Stillinger-Weber (force field) run on ordered ZnSe₀.₅Te₀.₅ (space group I4̄2d, tetragonal) finished: minimum optical phonon frequency ω_min at the Γ point (imaginary modes negative) = 102.7 cm^-1
GGA-PBEsol run on CuAgZnSiSTe3 (space group P1), -0.8% biaxial strain in the (001) plane finished: minimum optical phonon frequency ω_min at the Γ point (imaginary modes negative) = 40.56 cm^-1
HISS run on CoK₂F₂Br₂ (space group C2/m, monoclinic) finished: minimum optical phonon frequency ω_min at the Γ point (imaginary modes negative) = 65.99 cm^-1
GGA-PBEsol run on LaCuOS (space group P4/nmm) finished: minimum optical phonon frequency ω_min at the Γ point (imaginary modes negative) = 69.67 cm^-1
GGA-PBEsol run on Zr₂Nb₃Sc (space group P6̄2m, hexagonal) finished: minimum optical phonon frequency ω_min at the Γ point (imaginary modes negative) = -54.10 cm^-1
r²SCAN run on SrGeO₂ (space group Pmmn, orthorhombic) finished: minimum optical phonon frequency ω_min at the Γ point (imaginary modes negative) = 65.70 cm^-1, average high-frequency dielectric constant = 3.621, isotropically averaged refractive index n(λ → ∞) = 1.903
r²SCAN run on HgCa₂SSe₂ (space group Cmc2₁, orthorhombic) finished: minimum optical phonon frequency ω_min at the Γ point (imaginary modes negative) = 31.69 cm^-1, average high-frequency dielectric constant = 5.158, isotropically averaged refractive index n(λ → ∞) = 2.271
BEEF-vdW run on VNb2 (space group I4/mmm) finished: minimum optical phonon frequency ω_min at the Γ point (imaginary modes negative) = 168.9 cm^-1
HSE06+D3(BJ) run on CuSiO3 (space group Pmma), -3% uniaxial strain along [010] (remark: not the ground state) finished: minimum optical phonon frequency ω_min at the Γ point (imaginary modes negative) = 51.40 cm^-1
r²SCAN run on Cu4Ni2Sn3Sb3 (space group R32), +2% biaxial strain in the (11-20) plane finished: minimum optical phonon frequency ω_min at the Γ point (imaginary modes negative) = 75.00 cm^-1
MACE-MPA-0 (machine-learned potential) run on Re5Ga (space group Cmmm) finished: minimum optical phonon frequency ω_min at the Γ point (imaginary modes negative) = -30.34 cm^-1
r²SCAN+D3(BJ) run on P2Se (space group P21/m), +0.75% biaxial strain in the (001) plane finished: minimum optical phonon frequency ω_min at the Γ point (imaginary modes negative) = 79.43 cm^-1
LDA run on CsO₄Br (space group F4̄3m, cubic), on the lattice of CsO4Cl finished: minimum optical phonon frequency ω_min at the Γ point (imaginary modes negative) = 39.21 cm^-1
r²SCAN run on VAl₃Fe₆Si₂ (space group Cmmm, orthorhombic), +0.8% uniaxial strain along [001] finished: minimum optical phonon frequency ω_min at the Γ point (imaginary modes negative) = 196.2 cm^-1
GGA-PBEsol run on Ga4AlAs5 (space group I-4) finished: minimum optical phonon frequency ω_min at the Γ point (imaginary modes negative) = 87.10 cm^-1
r²SCAN run on Sn₃HfO₈ (space group Pm, monoclinic) finished: minimum optical phonon frequency ω_min at the Γ point (imaginary modes negative) = 46.40 cm^-1, average high-frequency dielectric constant = 3.788, isotropically averaged refractive index n(λ → ∞) = 1.946
r²SCAN run on Al₃B₂P₅ (space group Imm2, orthorhombic) finished: minimum optical phonon frequency ω_min at the Γ point (imaginary modes negative) = 121.9 cm^-1, directionally averaged lattice thermal conductivity κL at room temperature = 44.88 W/(m K), isotopically pure lattice thermal conductivity κ_pure at room temperature, averaged over x, y and z = 45.29 W/(m K)
r²SCAN run on ordered GaAs₀.₅Sb₀.₅ (space group Cm, monoclinic), -1.5% uniaxial strain along [100] finished: minimum optical phonon frequency ω_min at the Γ point (imaginary modes negative) = 48.64 cm^-1
rVV10 run on CdCaAsCl (space group R3̄m, rhombohedral) finished: minimum optical phonon frequency ω_min at the Γ point (imaginary modes negative) = 49.06 cm^-1
HSE run on Cr₇Ge (space group Pm3̄, cubic), +1% biaxial strain in the (001) plane finished: minimum optical phonon frequency ω_min at the Γ point (imaginary modes negative) = 136.3 cm^-1
r²SCAN run on B8 AlAs, +2% uniaxial strain along [0001] finished: minimum optical phonon frequency ω_min at the Γ point (imaginary modes negative) = 156.0 cm^-1
r²SCAN+D3(BJ) run on Nb₂Ti₂SeS (space group Imma, orthorhombic), +1.12% shear strain between [010] and [001] finished: minimum optical phonon frequency ω_min at the Γ point (imaginary modes negative) = 71.26 cm^-1
rVV10 run on ordered GaTe₀.₅S₀.₅ (space group P3̄m1, trigonal) finished: minimum optical phonon frequency ω_min at the Γ point (imaginary modes negative) = 20.20 cm^-1
SevenNet-0 (machine-learned potential) run on Ir₂YMgGe₂ (space group P3̄m1, trigonal) finished: minimum optical phonon frequency ω_min at the Γ point (imaginary modes negative) = 62.13 cm^-1